Within transition-state theory on r2SCAN+rVV10, Mo(CO)6 adsorbed on bare Pt(111) (1.07 nm² cell, gas at 10 Pa) (remark: a lower, reacted state exists; its electronic state is in doubt) is found to have a log10(θ) at adsorption-desorption equilibrium for the intact molecule, 250 °C, reactions ignored of 0.0.
Within HSE06-D3(BJ)//r2SCAN+rVV10, the etch step (*Si)2(*SiF)SiF + F2(g) → (*Si)2SiF2 + *SiF2 (F2 breaking the Si-Si dimer bond; biaxially strained by +2%) on (100) silicon with a 2×1 dimer reconstruction and every dimer atom singly F-terminated (in-plane cell area of 1.23 nm²) (remark: its k-points omit Γ, so the gap may be too wide) is found to have a calculated electronic band gap of the thin slab prior to the step, with surface states included of 1.85 eV, an energy of the highest occupied state of the initial slab, referenced to vacuum of -7.24 eV, a LUMO level of the slab before the etch step (E_vac = 0) of -5.39 eV, a calculated E_LUMO − E_HOMO of the reacted thin slab (surface states counted, any gas product removed) of 1.89 eV, an E_HOMO of the reacted slab (E_vac = 0, any gas product removed) of -7.20 eV and a vacuum-referenced energy of the slab's lowest unoccupied state after reaction and desorption of any volatile product of -5.31 eV.
Within ωB97M-V/SMD//B3LYP-D4, the first intermediate in the aqueous cleavage of the Hf-O bond of Hf(OH)3-OHf(OH)3 (a cluster model of HfO2) by F⁻ (1 further explicit water, etchant at 1 mol/L, a path on which the metal first binds the new group; at this point: with the bond whole and a new group other than water on the metal) is found to have a Wiberg bond index of the Hf–O bond to the leaving group of 0.84, an IAO-derived charge of the hafnium center of 1.78 e, an IAO atomic charge on the departing O atom of -0.88 e and a Wiberg bond index of the newly formed Hf–F bond of 0.61.
An O atom (bonded to 2 In and 1 Ga; 3.31 Å from the defect) at an O vacancy (charge +2; the missing O was bonded to 1 In and 2 Ga; nearest metals Ga at 2.1 Å, In at 2.3 Å, Ga at 2.8 Å, In at 3.4 Å and Ga at 3.4 Å) in amorphous InGaO_x (In/Ga = 3/1) was studied in DFT-r2SCAN (remark: not checked against measurements; a learned potential made the glass; includes a lasting rearrangement of the glass; without the cell's charged background, about 0.2 eV higher per unit of positive charge; with the core hole its sign may differ), where its O 1s binding energy shift in the initial-state approximation, relative to the O mean in the pristine film equals 0.54 eV and its initial-state oxygen 1s core-electron binding energy minus that of the same atom without the defect equals 0.04 eV.
The reaction Ru(tmm)(CO)3 → Ru(tmm)(CO)2* + CO* (Ru(tmm)(CO)3 = tricarbonyl(trimethylenemethane)ruthenium) at a full inhibitor layer of bis(dimethylamino)dimethylsilane (bound by SiMe2(NMe2)2 → SiC6H17N2* + ½ H2; 1.9 per nm²) on Ru(0001) (clean surface) (supercell area of 1.57 nm²) was studied in r2SCAN+rVV10 (remark: not checked against measurements; the inhibitors move aside, over an unknown barrier; the top may be a constrained point on the way into the layer), where its TS energy relative to separated reactants equals 0.68 eV and its inhibitor-induced shift in transition-state energy (inhibited minus uninhibited surface, each at its best site) equals 4.62 eV.
Within ωB97M-V//ωB97X-D3(BJ), CF3CHFCHF2⁺ → CHF2⁺ + CF3CHF (gas phase) (parent molecule: 1,1,1,2,3,3-hexafluoropropane) (remark: not checked against measurements) is found to have a reaction energy for dissociation at 0 K of 0.77 eV.
The reaction Hf(NEtMe)4 → Hf(NEtMe)3* + NEtMe* (Hf(NEtMe)4 = tetrakis(ethylmethylamido)hafnium) at a full inhibitor layer of acetylacetone (enol) (bound by Hacac → C5H7O2* + ½ H2; 2.7 per nm²), less one molecule per cell, on Cu(111) (clean surface) (at a gas pressure of 10 Pa, in a 1.48 nm² simulation cell) was studied in transition-state theory on r2SCAN+rVV10 (remark: not checked against measurements; an unconfirmed saddle; the inhibitors move aside, over an unknown barrier; the product can fall back, so it assumes a further step that takes 1 s; with estimated vibrations), where its log10 of the net turnover frequency in s⁻¹ at 150 °C, neglecting competing reactions equals -17.0, its log10 of the net turnover frequency in s⁻¹ at 250 °C, neglecting competing reactions equals -17.0 and its log10 of the net turnover frequency in s⁻¹ at 350 °C, neglecting competing reactions equals -16.9.
The C–B complex (C_N–B_Si) in β-Si3N4 in P6_3/m, #176 (charge -1, spin 1/2, on the N site with 3 Si at a mean 1.73 Å, about Cs symmetry, nucleus: B with 3 N at 1.62 Å and 1 C at 1.64 Å, part of the defect, 1.64 Å from the atom with the most spin) was studied in r2SCAN on HSE06 geometries, where its e²qQ/h for ¹¹B equals -1.16 MHz and its local spin population from Voronoi analysis equals -0.007 electrons.
the Si–N bond-breaking reaction between HF2⁻ and Si(NH2)2-NH in the Si3N4 model ring Si(NH2)2NH(SiH2NH)2 under aqueous conditions (3 additional explicit water molecules, 1 M etchant, associative mechanism) was studied in LC-ωPBE-D3(BJ)/SMD//B3LYP-D4 (remark: this method missed its lab check; ωB97M-V's Si-N barriers are far below those from measured etch rates), where its Gibbs free energy barrier at 25 °C (largest rise from the reactants or any preceding minimum) equals 45.2 kJ mol⁻¹ and its base-10 logarithm of the per-bond Eyring rate in s⁻¹ at 25 °C and an etchant concentration of 1 mol L⁻¹ equals 4.9.
CO on I-precovered Rh(111) (4.0 I/nm²) (A = 1.01 nm²) was studied in optB88-vdW//rev-vdW-DF2 (remark: the same calculation in rev-vdW-DF2 missed its lab check on clean surfaces), where its adsorption energy (negative values indicate binding) equals -1.86 eV and its change in adsorption energy relative to the clean surface (positive = weaker binding) equals 0.14 eV.
Within DFT-PBEsol, the band of the Si-H stretch of SiH2 bonded to two Ge (the higher in wavenumber of 2 such; one mode per cell) at the reacting site before the step Cl* + H* → HCl(g) (with both atoms from the first of two neighbouring top atoms that aren't dimerised (SiH-Cl and SiH-H); each site atom also has an outer H) on otherwise H-covered Ge(001)-2×1, with its top layer of Si (simulation cell of 2.6 nm²) is found to have an avg. bond length (stretching bonds) of 1.500 angstrom.
MoF6 adspecies on the Si termination of Mo3Si(110) was studied in optB88-vdW//rev-vdW-DF2 (remark: the same calculation in rev-vdW-DF2 missed its lab check), where its adsorption energy (negative values indicate binding) equals -2.22 eV and its formation energy with Mo(s), HF(g) and H2(g) as reference states equals -4.10 eV.
Ga- and Ta-codoped o-Hf0.5Zr0.5O2 (Pca2₁), Ga at 3.12% and Ta at 3.12% of the cation sublattice (unstressed, disorder represented by a single Hf15Zr15GaTaO64 quasirandom cell) was studied in DFT-PBEsol (remark: not checked against measurements), where its average high-frequency dielectric constant ε∞ equals 5.35.
Within TASK, interstitial H atom in the vicinity of the a-Al2O3/a-InGa3Zn2O8 interface (depth of 1.9 Å in amorphous Al2O3 from interface 1, 1 O neighbor(s) in charge state +1, 1 Ga neighbor(s) in charge state -1) (remark: one site in one model; a metastable level in HSE06; the H stays a proton, with its electrons on the stack's own atoms; its depth differs with its charge; the same calculation in HSE06 missed its lab check) is found to have a 0/-1 CTL referenced to the VBM of amorphous InGa3Zn2O8 of 2.29 eV.
Within r2SCAN+rVV10, a substrate-free HfO2 film with a thickness of 2 cation layers, cut parallel to the (001) plane of the polar Pca21 crystal (bulk polarization along c, pristine surfaces, named by the polarization of the unrelaxed slab) (remark: not checked against measurements; the film left that phase as it relaxed, and what it became depends on the search) is found to have a layer-averaged cation Bader charge (cation layer 1, numbered from the positive face of the polarisation) of 2.58 e and a layer-averaged cation Bader charge (cation layer 2, numbered from the positive face of the polarisation) of 2.58 e.
Within r2SCAN + spin-orbit coupling + Boltzmann transport with a constant relaxation time, Cu7Cd4As in Pnnm, #58 (after r2SCAN structural relaxation, unit cell with c < a < b) (remark: the same calculation in r2SCAN missed its lab check on Hall coefficients for a constant mean free path; a component's sign depends on the scattering that is assumed) is found to have a low-field Hall coefficient R0 for H ∥ a at T = 295 K of -0.250 ×10⁻¹⁰ m³/C, a low-field ordinary Hall constant at 295 K for a field applied along the b direction (positive if hole-like) of 0.550 ×10⁻¹⁰ m³/C, a low-field ordinary Hall coeff. (295 K, B ∥ c, n-type negative) of -0.323 ×10⁻¹⁰ m³/C and a directional mean of the ordinary Hall coefficient for ωcτ ≪ 1 at 295 K (RH < 0 for electrons) of -0.008 ×10⁻¹⁰ m³/C.